DFT results

| formula | space group | system | functional | result |
|---|---|---|---|---|
| Sn5Se7 | C2/m | - | DFT (PBEsol) | volume 26.0 Å³ per atom |
| RuSbAs | P21/c | - | r2SCAN meta-GGA | volume 19.9 Å³ per atom |
| La4Pt2Cu5Ag | Fmm2 | - | HISS | density of states within about 0.4 eV of the Fermi level 0.519 states/eV per atom |
| Fe₇N₂Ni | I4/mmm, tetragonal | - | PET-OMat-S (machine-learned potential) | shear modulus (Hill average) 57.77 GPa; Young's modulus (Hill average) 153.8 GPa; elastic constant C11 219.4 GPa; elastic constant C12 124.8 GPa; elastic constant C13 101.5 GPa; elastic constant C33 273.6 GPa |
| CHf₂Ti₂ | P3̄m1, trigonal | - | HSEsol | elastic constant C33 257.9 GPa; elastic constant C44 77.05 GPa; Poisson's ratio (Hill average) 0.222; longitudinal speed of sound in a polycrystal 5.328 km/s; transverse speed of sound in a polycrystal 3.187 km/s; elastic Debye temperature 411.0 K |
| CdHgS₃Te₂Zn₃ | Cm, monoclinic | - | MACE-MPA-0+D3(BJ) (machine-learned potential) | volume 24.8 Å³ per atom |
| Al₂Ca₃S₆ | R3, rhombohedral | - | r2SCAN meta-GGA | lowest optical phonon at the zone centre (negative if imaginary) 55.01 cm⁻¹; mean electronic relative permittivity 4.166; long-wavelength refractive index (mean over directions) 2.041; birefringence (extraordinary less ordinary index) -0.025 |
| Al₂MgO₆Ti | R3, rhombohedral | uniaxial [0001] strain of -3.6% | MACE-MPA-0 (machine-learned potential) | volume 9.3 Å³ per atom |